Simulation summary

r2SCAN meta-GGA predicts that IrTiLa (P4/nmm, no. 129) has a mean Bader basin volume V_Bader of La of 24.3 Å³, a mean Bader basin volume V_Bader of Ti of 10.9 Å³ and a mean Bader basin volume V_Bader of Ir of 31.8 Å³.
r²SCAN+rVV10 gives TlCsGeI4 (I4mm, no. 107) a main component Vzz of the EFG tensor at Cs of -0.56 ×10²¹ V/m², a η of the EFG at Cs of 0.00, an absolute value of the nuclear quadrupole coupling constant of cesium of 0.047 MHz, a maximum cesium nuclear quadrupole resonance (NQR) frequency of 0.010 MHz, a main component Vzz of the EFG tensor at Tl of -14.3 ×10²¹ V/m² and a η of the EFG at Tl of 0.00.
r2SCAN meta-GGA gives Nd2Tl (P63/mmc) (remark: 4f levels left out) a calculated band gap Eg of 0.0 eV.
r²SCAN+rVV10 shifted to the HSE06 gap predicts that K3Br2Cl (P-3m1, no. 164) has a zero-frequency electronic refractive index of 1.59, a high-frequency dielectric constant of 2.54, an index of refraction at 589 nm of 1.61, an optical birefringence (λ → ∞) of 0.001, an optical anisotropy Δn (589 nm) of 0.001 and an Abbe value of 42.
r²SCAN+rVV10 gives Tl6AtBr5 (C2/m, no. 12) a me* (DOS) of 0.53 m₀, an electron effective density of states (Nc) at room temperature of 9.6e+18 per cm³, an energy separation between the two lowest conduction bands of 0.84 eV, a hole effective mass of 0.44 m₀, a hole DOS mass mdh of 0.91 m₀ and a 300 K effective density of valence-band states NV of 2.2e+19 per cm³.
r²SCAN+rVV10 gives C6H18B3Cl6N3Si3 (R3c) a compression modulus of 10 GPa.
r2SCAN meta-GGA gives V5Ga2C3 (R-3m) an unscreened Drude plasma energy of 3.54 eV, an unscreened plasma energy (minimum over polarisation directions) of 1.54 eV, a fraction of incident sunlight absorbed by an opaque specimen of 46 %, a T_lum (film thickness 10 nm) of 23 % and a mean interband ε″ (800–2500 nm) of 30.
HSE06 hybrid DFT predicts that Cs2CeBi2S6 (C2/m) has a calculated band gap Eg of 2.0 eV.